r2SCAN predicts that ordered Al0.75In0.25Sb (No. 215) has an enthalpy of formation of -0.25 eV/atom.